DFT results

Calculations on an O atom (bonded to 1 In, 1 Ga and 2 Zn; 3.53 Å from the defect) at an O vacancy holding one H (charge +1; as H on metal; the missing O was bonded to 1 In, 1 Ga and 1 Zn; nearest metals Ga at 2.0 Å, Zn at 2.0 Å, In at 2.5 Å, Zn at 3.2 Å and In at 3.4 Å) in a-InGaZnO₄ with HSE06 on r²SCAN geometries (remark: such values missed their lab check; a learned potential made the glass) yield a C_Q(¹⁷O) of -2.33 MHz.